Computed values

Formula; System; Theory; Remark; O-Hf bond distance [Å]; Interatomic distance of the O-Mo bond (substrate to adsorbate) [Å]
clean monoclinic HfO2(-111) surface; "surface O atom (bonded to 3 Hf, and to Mo of the adsorbate; 0.4 Å below the adsorbate-free surface's top heavy atom) beside reacted MoF6 (split into F5Mo (on Hf and O) and F (on Hf)), coverage 0.76 per nm²"; r2SCAN+rVV10; other products may be lower; 2.30; 2.25